Computed values

At the TASK level, near-interface W_In in an a-HfO2/a-In3GaZn2O8 stack (0.7 Å into the amorphous In3GaZn2O8 from interface 2, at a site bonded to 6 O) (remark: one site in one model; a metastable level in HSE06; the glass itself may hold the carrier; not converged with the cell's size) shows a +2/+1 trap level above the valence band edge of amorphous In3GaZn2O8 of 1.75 eV. At the rev-vdW-DF2 level, the band of the torsion of OH bonded to Si (mixed with the C-O stretch of O bonded to Al and C; Al-O stretch of O bonded to Al and C; the higher in wavenumber of 2 such; one mode per cell) at the reacting site after the step O-SiMe3* + AlMe2(OiPr) → O-AlMe(OiPr)* + SiMe4 (earlier: SiMe3(NMe2) binds at O-H and loses NMe2 as HNMe2) on hydroxylated α-cristobalite SiO2(101) (single silanols, 4.9 OH/nm²) (1.6 nm² cell) (remark: such values missed their lab check in r2SCAN+rVV10; the product may have lower forms) shows a band position (harmonic approximation) of 1022 cm⁻¹.